Calculations on SiH3N(CH3)2 adsorbed on (112)-oriented, Si-terminated tetragonal WSi2 after predeposition of 14.5 Si atoms per nm² (slab area 1.24 × 10⁻¹⁴ cm² per cell) with rev-vdW-DF2 (remark: the search may have missed a lower arrangement of the layer) yield a nearest surface Si distance from adsorbate N of 2.02 Å, a length of the C–N bond in the adsorbed state of 1.50 Å, a length of the N–Si bond in the adsorbed state of 1.83 Å and a maximum Si-H bond length within the adsorbate of 1.50 Å.